Computed values

| compound | method | remark | C-C distance in the transition state (breaking bond) [Å] | magnitude of the transition state's imaginary frequency (rigid slab) [cm-1] | net Bader charge on the adsorbate in the transition state [e] | zero-point correction to the forward barrier [eV] |
|---|---|---|---|---|---|---|
| the reaction C2H2* → 2 CH* on Co/Si-terminated CoSi2(110) | rev-vdW-DF2 | - | 2.54 | 290 | -2.77 | -0.11 |
| isomerization of the cyclic adsorbate cyclo[C(O)CCHCHCHCCHCH]* to ring-opened CHCHCCHCHCHCCO* on Rh(100) | rev-vdW-DF2 | - | 1.80 | 454 | -0.71 | -0.07 |
| the reaction CCC* → C2* + C* on Al/Cu-terminated θ-CuAl2(101) | rev-vdW-DF2 | the surface itself rearranges | 1.95 | 307 | -4.28 | -0.07 |
| C–C bond scission (C2* → 2 C*) on the Al–Ru-terminated (110) surface of RuAl | rev-vdW-DF2 | - | 1.94 | 301 | -2.16 | -0.05 |
| the reaction CHCHCHCHC* → CHCHCHC* + CH* on Si-terminated HfSi(210) (axes b < c < a) | rev-vdW-DF2 | the barrier may be too low, as DFT didn't follow the whole path | 2.24 | 250 | -3.37 | -0.08 |
| CCHCHC_ad → 2 CHC_ad on Ir(100) | rev-vdW-DF2 | - | 2.00 | 659 | -0.76 | -0.10 |